Simulation summary

At the r2SCAN+rVV10 with HSE06 band edges level, a MgGeP2(110) (I-42d)/SrTiO3(110) (Pm-3m) junction shows a valence offset (film less substrate) of 2.95 eV and a conduction offset (film less substrate) of 1.70 eV.